DFT results

stage-1 cesium graphite was studied in r2SCAN, where its mean net atomic charge of Cs from Bader analysis equals 0.74 e and its mean net atomic charge of C from Bader analysis equals -0.09 e.